Computed values

PBEsol predicts that the (010) surface of AlB2N3 (Cc) (4.0 Å film) has an ionization energy of 5.89 eV.